compound & symmetry & system & theory & remark & result \\
\hline
Zn$_3$HfCd$_2$ & P4/mmm & - & mBEEF & - & density of states within about 0.2 eV of the Fermi level 0.292 states/eV per atom \\
Al$_4$CuIr$_2$Mo & P4mm & - & HISS & - & density of states within about 0.2 eV of the Fermi level 0.175 states/eV per atom; spin polarisation near the Fermi level 20.84 %; largest spin moment on one atom 1.459 μB \\
Mg3Ti2Ru & P4/mmm & on the lattice of Mg3Sc2Ru & optB88-vdW & - & density of states within about 0.2 eV of the Fermi level 1.112 states/eV per atom \\
NaRhF6 & R-3, no. 148 & ε_biax = -2.4% in the (0001) plane & DFT-LDA & - & density of states within about 0.2 eV of the Fermi level 0.846 states/eV per atom; spin polarisation near the Fermi level -99.80 %; largest spin moment on one atom 1.152 μB \\
Ga$_2$In$_2$N$_3$Sb & Amm2 & - & MN15-L & doubtful & density of states within about 0.2 eV of the Fermi level 0.148 states/eV per atom \\
NiRuNbW & Pmmm & - & DFT (PBEsol) & - & density of states within about 0.2 eV of the Fermi level 0.732 states/eV per atom; mean Fermi velocity 4.944 10⁵ m/s; shear modulus (Hill average) 101.7 GPa; Young's modulus (Hill average) 270.7 GPa; Drude plasma energy (mean over directions) 6.701 eV; resistivity times mean free path, ρλ (mean over directions) 6.806 10⁻¹⁶ Ω m² \\
Pd$_2$InAu$_2$Sb & P$\bar{4}$m2 & - & DFT (PBEsol) & - & density of states within about 0.2 eV of the Fermi level 0.536 states/eV per atom; elastic constant C11 107.0 GPa; elastic constant C12 142.7 GPa; elastic constant C13 97.27 GPa; elastic constant C33 151.6 GPa; elastic constant C44 33.80 GPa \\
Al$_2$Co$_3$Cd & P4/mmm & - & DFT-LDA & - & density of states within about 0.2 eV of the Fermi level 0.568 states/eV per atom \\
Cd3Ga2 & P-3m1 & on the lattice of Ag3Ga2 & HISS+SOC & doubtful & density of states within about 0.2 eV of the Fermi level 0.314 states/eV per atom \\
CuRh$_2$Y$_2$ & Immm & - & DFT-LDA & - & density of states within about 0.2 eV of the Fermi level 0.551 states/eV per atom \\
L10 CuAu & P4/mmm & +1% uniaxial strain along [100] & rMS-RPBEl & - & density of states within about 0.2 eV of the Fermi level 0.279 states/eV per atom; mean Fermi velocity 9.684 10⁵ m/s; uniaxial stress, positive in tension 1.702 GPa \\
Ga$_2$YGe$_2$ & I4/mmm & - & HISS & - & density of states within about 0.2 eV of the Fermi level 0.267 states/eV per atom \\